When an O atom (bonded to 1 In, 1 Ga and 1 Zn; 3.37 Å from the defect) at interstitial H (charge -1; as H on metal; nearest metals In at 1.8 Å, Ga at 2.7 Å, Zn at 2.8 Å, Ga at 3.1 Å and In at 3.3 Å) in amorphous InGaZnO4 of low density (4.75 g/cm³) is calculated with HSE06 on r2SCAN geometries (remark: such values missed their lab check; a learned potential made the glass; usually not the lowest form at this charge), the C_Q(¹⁷O) is 4.90 MHz.

When an O atom (bonded to 3 In; to 4 In without the defect; 1.83 Å from the defect) at an O vacancy (charge +2; the missing O was bonded to 4 In; nearest metals In at 2.1 Å, In at 2.2 Å, In at 2.3 Å, In at 2.3 Å and In at 3.4 Å) in a-InZnO (In:Zn = 5:1) is calculated with LAK on r2SCAN geometries (remark: such values missed their lab check; a learned potential made the glass; includes a lasting rearrangement of the glass), the C_Q(¹⁷O) is 4.23 MHz.

When an O atom (bonded to 2 In, 1 Ga and 1 Zn at 1.86 to 2.27 Å) in amorphous In-Ga-Zn oxide (In:Ga:Zn = 4:2:3) (defect-free, quenched sample 1) is calculated with LAK on r2SCAN geometries (remark: such values missed their lab check; a learned potential made the glass), the C_Q(¹⁷O) is 2.97 MHz.

When an O atom (bonded to 1 In, 1 Ga and 1 Zn at 1.83 to 2.14 Å) in amorphous mixed oxide of indium, gallium and zinc in the atomic proportions 2:1:1 (defect-free, quenched sample 5) is calculated with HSE06 on r2SCAN geometries (remark: such values missed their lab check; a learned potential made the glass), the C_Q(¹⁷O) is 6.67 MHz.

When an O atom (bonded to 4 Zn; 3.81 Å from the defect) at interstitial H (charge -1; as H on metal; nearest metals Zn at 1.6 Å, Zn at 1.8 Å, Zn at 2.6 Å, Ga at 2.9 Å and Zn at 3.2 Å) in a-GaZnO (Ga:Zn = 1:5) is calculated with r2SCAN meta-GGA (remark: such values missed their lab check; a learned potential made the glass; usually not the lowest form at this charge), the C_Q(¹⁷O) is 2.74 MHz and the ηQ is 0.63.

When an O atom (bonded to 1 In, 1 Ga and 2 Zn; to 1 In, 1 Ga and 1 Zn without the defect; 2.87 Å from the defect) at an O vacancy holding two H (charge 0; as two H on metals; the missing O was bonded to 2 In, 1 Ga and 1 Zn; nearest metals In at 1.6 Å, Ga at 1.8 Å, Zn at 2.7 Å, In at 3.3 Å and Ga at 3.8 Å) in amorphous mixed oxide of indium, gallium and zinc in the atomic proportions 1:3:2 is calculated with LAK on r2SCAN geometries (remark: such values missed their lab check; a learned potential made the glass; the structure isn't a minimum in HSE06; includes a lasting rearrangement of the glass), the C_Q(¹⁷O) is 3.47 MHz.

When an O atom (bonded to 1 In, 1 Ga and 2 Zn; 3.54 Å from the defect) at an O vacancy holding one H (charge +1; as H on metal; the missing O was bonded to 2 In and 2 Zn; nearest metals Zn at 2.0 Å, In at 2.2 Å, Zn at 2.2 Å, In at 2.3 Å and Ga at 3.7 Å) in amorphous mixed oxide of indium, gallium and zinc in the atomic proportions 5:1:6 is calculated with r2SCAN meta-GGA (remark: such values missed their lab check; a learned potential made the glass), the C_Q(¹⁷O) is 2.95 MHz and the ηQ is 0.56.

When an O atom (bonded to 2 In and 2 Zn; 3.48 Å from the defect) at an O vacancy holding one H (charge -1; as H on metal; the missing O was bonded to 2 In and 2 Zn; nearest metals Zn at 1.8 Å, In at 2.0 Å, In at 2.3 Å, Zn at 2.4 Å and Zn at 3.3 Å) in a-InZnO (In:Zn = 1:3) is calculated with LAK on r2SCAN geometries (remark: such values missed their lab check; a learned potential made the glass; it may ionize in a larger cell; metals trap two of the electrons, and in HSE06 such forms are almost never as stable as charge +1), the C_Q(¹⁷O) is -3.34 MHz.

We ran r2SCAN meta-GGA on an O atom (bonded to 2 Ga and 2 Zn; 3.49 Å from the defect) at interstitial H (charge +1; as a hydroxyl; nearest metals Zn at 2.3 Å, Ga at 2.4 Å, Ga at 2.8 Å, Zn at 3.0 Å and Zn at 3.1 Å) in a-GaZnO (Ga:Zn = 1:2) (remark: such values missed their lab check; a learned potential made the glass; includes a lasting rearrangement of the glass) and found that its C_Q(¹⁷O) is 3.86 MHz and its ηQ is 0.71.

When an O atom (bonded to 4 In; 3.91 Å from the defect) at an O vacancy (charge +2; the missing O was bonded to 3 In; nearest metals In at 2.2 Å, In at 2.2 Å, In at 2.8 Å, In at 3.3 Å and In at 3.6 Å) in amorphous In-Zn oxide (In:Zn = 2:1) is calculated with LAK on r2SCAN geometries (remark: such values missed their lab check; a learned potential made the glass; includes a lasting rearrangement of the glass), the C_Q(¹⁷O) is 1.32 MHz.